compound & symmetry & case & theory & calculated band gap [eV] \\
\hline
(100)-oriented monoclinic ordered Cs$_{0.2}$Rb$_{0.8}$F surface & C2/m & 11.6 Å thick film & HSE06 hybrid DFT & 5.4 \\